First-principles data

r2SCAN gives titanium atom replacing aluminum at the Σ3 [1-10](111) symmetric tilt grain boundary in IrAl of CsCl type (solute on the most highly compressed Al site, 0.62 nm² of boundary per solute atom) (remark: not checked against measurements) a segregation energy from a substitutional site in bulk IrAl (negative if bound) of -0.53 eV.